Computed values

DFT-r2SCAN predicts that P2 Pd15(11-26) surface (space group #148) has a surface energy of 1.52 J/m2.

r2SCAN+rVV10 gives Au1 Bi1 O3(100) surface (space group #62) a surface energy of 0.43 J/m2.

DFT-r2SCAN predicts that B2 N4 Nd3(121) surface (space group #71) has a surface energy of 1.28 J/m2.

DFT-r2SCAN gives In3 Sb3 Zr10(113) surface (space group #42) a surface energy of 1.60 J/m2.

DFT-r2SCAN gives the (021) surface of ScNiGa2 (space group Cmcm) (no spin) a surface energy of 1.62 J/m2.

DFT-PBEsol gives Ge3 Ni1 Sr2(010) surface (space group #69) (spin-unpolarized) a surface energy of 1.06 J/m2.

DFT-r2SCAN predicts that Ba4 O16 Pd1 Sn11(10-1) surface (space group #6) (remark: perhaps lowered by a distortion) has a surface energy of 0.40 J/m2.

r2SCAN+rVV10 predicts that the (311) surface of Sc6Rh7Al16 (space group Fm-3m) has a surface energy of 2.00 J/m2.